First-principles data

Au2Zn2Al (space group Cmc21), (010) facet, slab thickness = 13.7 Å by r2SCAN meta-GGA => density of states within about 0.2 eV of the Fermi energy 0.380 states/eV per atom
SrPdCuGe2 (space group I-4m2) by HSE12 => density of states within about 0.2 eV of the Fermi energy 0.356 states/eV per atom
Ti6Pb2O (space group P-3m1) by HSE06 hybrid DFT => density of states within about 0.2 eV of the Fermi energy 0.546 states/eV per atom
Zr3Sn (space group Pm-3m), (111) facet, slab thickness = 15.3 Å by DFT (PBEsol) => density of states within about 0.2 eV of the Fermi energy 1.211 states/eV per atom
Ba3Sr2In4 (space group P-3m1), (10-11) facet, slab thickness = 13.8 Å by HSE06 hybrid DFT => density of states within about 0.2 eV of the Fermi energy 0.542 states/eV per atom
BaRhIn2, (001) thin film, ~8 Å thick, outermost In replaced by Ga by HSE06 hybrid DFT => density of states within about 0.2 eV of the Fermi energy 0.188 states/eV per atom
C14 Laves phase ScTc2 (space group P63/mmc), (10-10) facet, slab thickness = 4.5 Å by r2SCAN meta-GGA => density of states within about 0.2 eV of the Fermi energy 1.286 states/eV per atom
Ti4IrRh (space group P4/mmm), (110) facet, slab thickness = 8.6 Å by MGGAC => density of states within about 0.2 eV of the Fermi energy 0.900 states/eV per atom